We ran HSE06 on YTiN (space group P4/nmm) and found that its V/N is 15.9 Å3/atom.
We ran LDA+U on ordered Mg₀.₂Cd₀.₈Se (space group R3m) and found that its computed minimum direct band gap is 0.566 eV.